Computed values

## Cr2O4Si [Fddd]
PBE0 results
spin moment of Cr: 3.01 μB